Computed values

Crystal & Space group & System & Method & Remark & Result \\
\hline
Ta$_{2}$NbCo$_{9}$ & P$\bar{3}$m1 & (10$\bar{1}$0) slab & DFT (r2SCAN) & - & E$_{surf}$ 2.76 J m⁻² \\
InSn$_{2}$As & Pmmn & - & r2SCAN+rVV10 & - & bulk modulus B$_{0}$ 48 GPa \\
Sr3TaO5 & P4/mbm & - & DFT (r2SCAN) & - & V/N 15.4 A^3/atom \\
Pb$_{8}$O$_{7}$S & Pm & - & r2SCAN+rVV10 & - & V/N 20.4 A^3/atom \\
YIn3N4 & Pnma & - & DFT (r2SCAN) & - & magnetic moment per atom 0.00 Bohr magnetons per atom \\
CaYNiF7 & P21 & - & r2SCAN+U & - & calculated band gap E$_{g}$ 4.93 eV \\
CsGa$_{3}$Te$_{8}$Cl$_{12}$ & P1 & - & DFT (r2SCAN) & - & r2SCAN electronic dielectric constant 4.44 \\
WSb$_{2}$F & C2/m & - & r2SCAN+rVV10 & - & ΔE$_{f}$ -0.76 eV per atom \\
SrSnO & P3m1 & - & DFT (r2SCAN) & - & calculated band gap E$_{g}$ 0.00 eV \\
Na$_{2}$Ba$_{2}$Ag$_{2}$Pb$_{3}$Bi$_{2}$Te$_{7}$ & P3m1 & - & r2SCANh & - & ΔE$_{f}$ -0.80 eV per atom \\
La2V5Sb3 & R-3m & - & r2SCAN+rVV10 & - & ΔE$_{f}$ -0.67 eV per atom \\
TiTaCo$_{6}$ & Fm$\bar{3}$m & - & DFT (PBEsol) & - & ΔE$_{f}$ -0.28 eV per atom \\
Fe$_{3}$Co$_{4}$ & C2/m & (010) slab & DFT (r2SCAN) & - & E$_{surf}$ 2.62 J m⁻² \\
carbon subsulfide & Cmce & - & the RPA on formation and cohesion (on r2SCAN's orbitals) & - & RPA cohesive energy 4.68 eV per atom; RPA formation energy 0.67 eV per atom \\
AlNbMoO$_{7}$ & P2$_{1}$ & - & HSE06+D3 & - & calculated band gap E$_{g}$ 3.66 eV \\
NdInVN3 & P21/c & - & DFT (r2SCAN) & 4f levels left out & calculated band gap E$_{g}$ 0.00 eV \\